Calculations on BaAt$_{2}$O$_{7}$H$_{2}$ in No. 15 with r2SCAN yield an energy above hull of 21 meV/atom, a density of 6.31 g/cm³ and a formation energy with spin-orbit coupling of -0.983 eV/atom.

Calculations on Y$_{6}$Bi$_{3}$Sb$_{2}$Te in No. 12 with r2SCAN+rVV10 yield an electrons per atom (filled shells, Y 4d) of 2.0, an electrons per atom (filled shells, Bi 6s) of 1.6, a band centre from the Fermi level (filled shells, Bi 6s) of -11.23 eV, an electrons per atom (filled shells, Bi 6p) of 3.9, a band centre from the Fermi level (filled shells, Bi 6p) of -2.64 eV and an electrons per atom (filled shells, Sb 5s) of 1.5.

Calculations on Zr$_{6}$Sn$_{2}$P in No. 189 with r2SCAN yield a width of hyperbolic range of 0.00 eV and a mean interband ε2 from 800 to 2500 nm of 38.

Calculations on Ba$_{2}$InO$_{4}$ in No. 139 with r2SCAN yield a bulk modulus of 96 GPa.